First-principles data

## monoclinic Bi2I2SSe (Pm)
LDA results
hole mass (harmonic mean over directions): 1.534 m_e

## tetragonal HfSb2 (I4/mcm), (101) face, 6.8 Å film
HSE06 results
remark: doubtful: it includes the strain energy of another functional's geometry
surface energy: 0.84 J/m²